Simulation summary

formula; space group; system; method; remark; net moment [μB per atom]
Zn5CoO6; #8; -; HSE; not the ground state; 0.25
Ca2FeSbO6; P21/m; at 4.5 GPa; GGA-PBE; not the ground state; 0.44
Mn2SrB2O6; #121; -; PBE+U; -; 0.00
SrFeVF10; Pc; -; r²SCAN; -; 0.00
Bi4MoFeCa2; #115; at 3 GPa; GGA-PBE; -; 0.32
V2TiTaO8; #8; (001) biaxial strain, ε_∥ = -3%, ε_⊥ = 0; GGA-PBEsol; -; 0.25
MnSrSi3O9; #188; -; PBE+U; -; 0.00
Sb2MnFeO6; #146; under uniaxial strain of +2% in the [0001] direction; GGA-PBEsol; -; 0.10
PtFeNi2; Pmmm; -; revPBE; not the ground state; 0.00
TiSe2; Fm-3m; at 2 GPa; GGA-PBE; -; 0.12
CoCuC2; Amm2; -; RPBE; -; 0.31
MnNiP2; P-3m1; -; GGA-PBE; -; 0.45
CaRuO3; I4/mcm; -; WC; -; 0.07
SrCuMnF7; C2; -; PBE+U; -; 0.30
VTi2HfO8; #3; under uniaxial strain of +1% in the [010] direction; GGA-PBE; -; 0.08
α-sodium iridate; -; -; r²SCAN; -; 0.17